{"formula": "CuAlP2S6", "sg": "R3", "xc": "r2SCAN+rVV10", "E_f [eV/atom]": -0.55}
{"formula": "BaCrTeO₆", "sg": "C2", "xc": "r2SCAN meta-GGA", "largest d_33 over all crystal orientations [pC/N]": 14.6, "maximum longitudinal piezoelectric stress coefficient [C m⁻²]": 0.57, "maximum e31,f [C m⁻²]": 0.89, "d_h [pC/N]": 2.0, "minimum principal strain per unit electric field along the polar axis [pC/N]": -2.9, "maximum shear piezoelectric coefficient [pC/N]": 36.1}
{"formula": "ordered Mg₀.₂₅Cd₀.₇₅", "sg": "P6₃/mmc", "experiment": "formation enthalpy = -20.8 kJ/mol for Cd3Mg, or -0.0538 eV/atom (298 K)", "xc": "DFT-LDA", "E_f [eV/atom]": -0.09}
{"formula": "ZrSe5", "sg": "Cmcm", "xc": "r2SCAN+D4", "B_0 [GPa]": 28}
{"formula": "Ba₄Zr₃O₁₀", "sg": "I4/mmm", "xc": "r2SCAN meta-GGA", "ion-clamped dielectric constant": 4.32, "lowest optical phonon frequency at Γ [1/cm]": 56, "maximum phonon frequency ω_max at Γ (with NAC) [1/cm]": 696}
{"formula": "Y8TiN6", "sg": "R-3", "case": "(0001) surface", "xc": "r2SCAN meta-GGA", "E_vac − E_F [eV]": 3.89}
{"formula": "Au₄GeO₄", "sg": "P4₂/n", "xc": "derived from AMSET without the carriers' screening of phonons (r2SCAN's bands fitted to HSE06's, with spin-orbit coupling), and from the phonons' Boltzmann equation (r2SCAN)", "dimensionless figure of merit at 600 K, optimized over hole concentration, with the phonon thermal conductivity scaled from 300 K": 0.512}
{"formula": "Sr2Ga3Sn", "sg": "P3m1", "xc": "r2SCAN meta-GGA", "shear elastic modulus [GPa]": 36, "modulus of elasticity [GPa]": 85}